Simulation summary

Formula	Symmetry	Functional	Volume [Å³ per atom]
TiVCo2Sb2	#115	TM	16.2